Computed values

Ca$_{3}$Zn$_{3}$BiSb$_{2}$H$_{3}$ (space group R3, #146) | r2SCAN | mass density: 5.345 g/cm3 | mean nearest-neighbor separation: 2.120 Å | lattice parameter a: 7.554 Å | c-axis lattice parameter: 14.56 Å | mean separation ⟨d⟩ between antimony and its 3 closest neighbors: 2.617 Å | mean separation ⟨d⟩ between bismuth and its 3 closest neighbors: 2.694 Å